Computed values

Within DFT-PBEsol, Nb substituting for Zr in rock-salt ZrN in Fm-3m (1 in 16) is found to have a lattice parameter a of 4.542 angstrom, an average of the 6 shortest interatomic distances from the doping site of 2.273 angstrom and a per-atom volume change ΔV/V<sub>0</sub> of -0.706 %. As<sub>O</sub> (site 1 of 5) in WReO<sub>6</sub> in #51 (8.33% As doping) was studied in DFT-PBEsol, where its lattice parameter a equals 5.350 angstrom, its unit-cell parameter b equals 3.752 angstrom, its c equals 11.23 angstrom, its average of the 2 shortest interatomic distances from the doping site equals 2.295 angstrom and its per-atom volume change ΔV/V<sub>0</sub> equals 4.272 %. Within DFT-PBEsol, Be<sub>4</sub>TiV in #216 is found to have a lattice parameter a of 6.256 angstrom. Within DFT-PBE, As<sub>Se</sub> in cubic palladium diselenide (site fraction 1/16) is found to have a lattice parameter a of 6.259 angstrom, an average of the 4 shortest interatomic distances from the doping site of 2.543 angstrom and a per-atom volume change ΔV/V<sub>0</sub> of -0.513 %.